First-principles data

Formula; Case; Functional; Remark; Leading-edge position of the O K-edge XAS at σ_abs = 0.25 Mb [eV]; O K-edge absorption centroid position in the 528–548 eV window [eV]; O K-edge NEXAFS peak position (1st of 4) [eV]; Photon energy of O K-edge absorption peak 2 of 4 [eV]; Position of the 3rd of 4 oxygen K-edge X-ray absorption peaks [eV]; Oxygen K-edge absorption peak energy (4th of 4 peaks) [eV]
low-density amorphous InGaZnO4 (4.75 g/cm³); "O atom (neighbours Zn at 1.92 Å (which has 4 O), In at 2.09 Å (4 O), In at 2.45 Å (6 O), In at 2.48 Å (5 O); 2.73 Å from the defect) at an O vacancy (charge +2; the missing O was bonded to 2 In and 1 Zn; nearest metals In at 2.2 Å, Zn at 2.3 Å, In at 2.4 Å, Ga at 3.2 Å and In at 3.5 Å), spectrum broadened by 1 eV, photon energies calibrated using the experimental ZnO peak"; r²SCAN with half a core hole; "such values missed their lab check; a learned potential made the glass; includes a lasting rearrangement of the glass"; 529.96; 538.13; 532.6; 535.7; 538.7; 542.2